| formula | case | theory | remark | result |
|---|---|---|---|---|
| breakdown of SiH3SiH2 already adsorbed on molybdenum (321) into SiH3* and SiH2* | - | r2SCAN+rVV10//rev-vdW-DF2 | the same calculation in rev-vdW-DF2 missed its lab check; an adsorbate has partly split; the barrier may be far too high, as the path may not begin at the reactant's lowest pose | forward activation barrier from the adsorbed reactant 0.85 eV |
| the reaction Si(CH3)(OH)* → CH3* + SiOH* on Ru(0001) | - | optB88-vdW//rev-vdW-DF2 | the same calculation in rev-vdW-DF2 missed its lab check | forward activation barrier from the adsorbed reactant 0.46 eV |
| the reaction Rh(acac)(cod)* → Rh(CH3C(O)CHC(CH2)O)(cod)* + H* on Rh(111) precovered with 1.3 acac per nm² | 1.57 nm² cell, acac: acetylacetonate, cod: 1,5-cyclooctadiene | optB88-vdW//rev-vdW-DF2 | the same calculation in rev-vdW-DF2 missed its lab check on clean surfaces' barriers | forward activation barrier from the adsorbed reactant 0.59 eV; TS energy shift, covered minus clean surface, gas-referenced 0.25 eV |
| NO* → N* + O* on Ir(111) | - | r2SCAN+rVV10//rev-vdW-DF2 | the same calculation in rev-vdW-DF2 missed its lab check | forward activation barrier from the adsorbed reactant 1.30 eV |